Computed values

r²SCAN+rVV10 run on Ir₂P(110)/Ba₃V₂O₈(01-12) (remark: this method failed a lab check: work of separation) finished: ideal work of separation (W_sep) = 0.938 J/m²
r²SCAN+rVV10 with HSE06 band edges run on LaN(100)/Sr₂ZnN₂(001) heterojunction finished: valence band offset ΔEv (positive if lower in Sr₂ZnN₂) = 0.146 eV, conduction band offset ΔEc (positive if lower in Sr₂ZnN₂) = -0.833 eV
r²SCAN+rVV10 run on AuZn(110)/Ba₂ZnN₂(001) finished: shortest nearest-neighbor distance across the interface = 3.36 Å, interface dipole potential step ΔV = 3.13 eV
r²SCAN+rVV10 run on NdB₆(111)/Au(111) finished: ideal work of separation (W_sep) = 2.01 J/m², shortest nearest-neighbor distance across the interface = 2.35 Å, contact potential difference = -1.03 eV
r²SCAN+rVV10 with HSE06 band edges run on ilmenite-type CaSnO₃(10-14)/SnO₂(100) heterojunction, lattice match 2 finished: valence band offset ΔEv (positive if lower in SnO₂) = 0.363 eV, conduction band offset ΔEc (positive if lower in SnO₂) = 2.31 eV
r2SCAN run on Cd on AlAs(110) finished: specific interfacial energy = 0.789 J/m²
r²SCAN with HSE06 band edges run on VN/InGaAs₂(001) metal-semiconductor junction (remark: this method failed a lab check: a barrier's change between two contacts on one III–V crystal; this method failed a lab check: a barrier's change between two nitrides or other such compounds on Si or Ge) finished: ΦBn = -0.00953 eV, ΦBp = 0.528 eV
r²SCAN+rVV10 run on NaInI₄O₁₂ in bilayer form (remark: this method failed a lab check: normal stiffness) finished: normal interface stiffness (Knn) = 97.2 GPa/nm